r2SCAN gives Zr$_{3}$Al$_{4}$C$_{6}$ (R-3m, #166) an avg. on-site spring constant k of Zr of 256 N/m, an avg. on-site spring constant k of Al of 247 N/m and an avg. on-site spring constant k of C of 247 N/m.
r²SCAN+rVV10 predicts that PtGeS$_{3}$ (C2/m, #12) has an avg. on-site spring constant k of Pt of 250 N/m, an avg. on-site spring constant k of Ge of 255 N/m and an avg. on-site spring constant k of S of 181 N/m.
r2SCAN predicts that Bi2PdO4 (P4/ncc) has an avg. on-site spring constant k of Bi of 204 N/m, an avg. on-site spring constant k of Pd of 356 N/m and an avg. on-site spring constant k of O of 164 N/m.
r2SCAN gives BaPr$_{2}$Sc$_{2}$O$_{7}$ (P4$_{2}$/mnm, #136) an avg. on-site spring constant k of Ba of 100 N/m, an avg. on-site spring constant k of Pr of 212 N/m, an avg. on-site spring constant k of Sc of 280 N/m and an avg. on-site spring constant k of O of 151 N/m.
r²SCAN+rVV10 predicts that K2S3 (Cmc21) has an avg. on-site spring constant k of K of 35 N/m and an avg. on-site spring constant k of S of 121 N/m.
r2SCAN predicts that Ba$_{5}$Zn$_{2}$(BO$_{3}$)$_{4}$F$_{2}$ (C2/c, #15) has an avg. on-site spring constant k of Ba of 101 N/m, an avg. on-site spring constant k of Zn of 204 N/m, an avg. on-site spring constant k of B of 609 N/m, an avg. on-site spring constant k of O of 294 N/m and an avg. on-site spring constant k of F of 64 N/m.
r²SCAN+U predicts that Ba$_{3}$CoSb$_{2}$O$_{9}$ (P6$_{3}$/mmc, #194) has an avg. on-site spring constant k of Ba of 89 N/m, an avg. on-site spring constant k of Co of 146 N/m, an avg. on-site spring constant k of Sb of 613 N/m and an avg. on-site spring constant k of O of 179 N/m.
r²SCAN+U predicts that Ti2V2O7 (P1) has an avg. on-site spring constant k of Ti of 454 N/m, an avg. on-site spring constant k of V of 298 N/m and an avg. on-site spring constant k of O of 211 N/m.
r2SCAN gives Pd$_{9}$Si$_{2}$ (Pnma, #62) an avg. on-site spring constant k of Pd of 136 N/m and an avg. on-site spring constant k of Si of 139 N/m.
r²SCAN+rVV10 gives BaCa$_{2}$Bi$_{2}$ (P-3m1, #164) an avg. on-site spring constant k of Ba of 46 N/m, an avg. on-site spring constant k of Ca of 62 N/m and an avg. on-site spring constant k of Bi of 67 N/m.
r²SCAN+rVV10 predicts that Sr$_{2}$ZnSbP (Cmc2$_{1}$, #36) has an avg. on-site spring constant k of Sr of 66 N/m, an avg. on-site spring constant k of Zn of 96 N/m, an avg. on-site spring constant k of Sb of 97 N/m and an avg. on-site spring constant k of P of 101 N/m.
r2SCAN predicts that L10 TiGa (P4/mmm, #123) has an avg. on-site spring constant k of Ti of 155 N/m and an avg. on-site spring constant k of Ga of 121 N/m.
r2SCAN predicts that Hf2ZrNi4As4 (Pm) has an avg. on-site spring constant k of Hf of 176 N/m, an avg. on-site spring constant k of Zr of 201 N/m, an avg. on-site spring constant k of Ni of 110 N/m and an avg. on-site spring constant k of As of 188 N/m.
r²SCAN+rVV10 predicts that V$_{2}$Se$_{9}$ (C2/c, #15) has an avg. on-site spring constant k of V of 248 N/m and an avg. on-site spring constant k of Se of 130 N/m.
r2SCAN predicts that rocksalt gallium(III) nitride has an avg. on-site spring constant k of Ga of 199 N/m and an avg. on-site spring constant k of N of 192 N/m.
r2SCAN predicts that KAsF$_{6}$ (potassium hexafluoroarsenate(V)) (R-3, #148) has an avg. on-site spring constant k of K of 27 N/m, an avg. on-site spring constant k of As of 847 N/m and an avg. on-site spring constant k of F of 188 N/m.
r2SCAN gives V$_{3}$Fe (Pm-3n, #223) an avg. on-site spring constant k of V of 166 N/m and an avg. on-site spring constant k of Fe of 174 N/m.
r2SCAN gives pyrochlore cadmium pyroantimonate an avg. on-site spring constant k of Cd of 114 N/m, an avg. on-site spring constant k of Sb of 600 N/m and an avg. on-site spring constant k of O of 230 N/m.
r2SCAN predicts that BaGa$_{2}$B$_{2}$O$_{7}$ (Cmcm, #63) has an avg. on-site spring constant k of Ba of 100 N/m, an avg. on-site spring constant k of Ga of 374 N/m, an avg. on-site spring constant k of B of 634 N/m and an avg. on-site spring constant k of O of 337 N/m.
r2SCAN gives Hf5Te4 (I4/m) an avg. on-site spring constant k of Hf of 150 N/m and an avg. on-site spring constant k of Te of 139 N/m.
r²SCAN+rVV10 gives O'-form phosphorus(V) oxide an avg. on-site spring constant k of P of 1021 N/m and an avg. on-site spring constant k of O of 434 N/m.
r2SCAN predicts that NdCoSi$_{3}$ (I4mm, #107) has an avg. on-site spring constant k of Nd of 140 N/m, an avg. on-site spring constant k of Co of 225 N/m and an avg. on-site spring constant k of Si of 134 N/m.
r2SCAN predicts that Ba$_{2}$Sc$_{2}$(B$_{2}$O$_{5}$)(BO$_{3}$)$_{2}$ (C2/c, #15) has an avg. on-site spring constant k of Ba of 91 N/m, an avg. on-site spring constant k of Sc of 263 N/m, an avg. on-site spring constant k of B of 615 N/m and an avg. on-site spring constant k of O of 323 N/m.
r2SCAN gives Ca2HfSnN4 (P2/m) an avg. on-site spring constant k of Ca of 150 N/m, an avg. on-site spring constant k of Hf of 243 N/m, an avg. on-site spring constant k of Sn of 239 N/m and an avg. on-site spring constant k of N of 177 N/m.
r2SCAN predicts that Pd$_{25}$Ge$_{9}$ (P-3, #147) has an avg. on-site spring constant k of Pd of 122 N/m and an avg. on-site spring constant k of Ge of 123 N/m.
r2SCAN gives Mn3Fe3Si2 (R3m) an avg. on-site spring constant k of Mn of 180 N/m, an avg. on-site spring constant k of Fe of 169 N/m and an avg. on-site spring constant k of Si of 141 N/m.
r²SCAN+rVV10 predicts that GaGeAsS (P3m1, #156) has an avg. on-site spring constant k of Ga of 156 N/m, an avg. on-site spring constant k of Ge of 211 N/m, an avg. on-site spring constant k of As of 170 N/m and an avg. on-site spring constant k of S of 129 N/m.
r2SCAN gives ScZr$_{2}$ (Cmcm, #63) an avg. on-site spring constant k of Sc of 84 N/m and an avg. on-site spring constant k of Zr of 102 N/m.
r²SCAN+U predicts that CoTeO4 (P21/c) has an avg. on-site spring constant k of Co of 177 N/m, an avg. on-site spring constant k of Te of 676 N/m and an avg. on-site spring constant k of O of 235 N/m.
r²SCAN+rVV10 gives Mg3Si2O5(OH)4 (P63cm) an avg. on-site spring constant k of Mg of 207 N/m, an avg. on-site spring constant k of H of 289 N/m, an avg. on-site spring constant k of Si of 738 N/m and an avg. on-site spring constant k of O of 383 N/m.
r²SCAN+rVV10 predicts that GeF$_{2}$ (germanium(II) fluoride) (P2$_{1}$2$_{1}$2$_{1}$, #19) has an avg. on-site spring constant k of Ge of 197 N/m and an avg. on-site spring constant k of F of 90 N/m.
r2SCAN predicts that LiMg$_{2}$ReN$_{4}$ (Pmn2$_{1}$, #31) has an avg. on-site spring constant k of Li of 51 N/m, an avg. on-site spring constant k of Mg of 166 N/m, an avg. on-site spring constant k of Re of 968 N/m and an avg. on-site spring constant k of N of 306 N/m.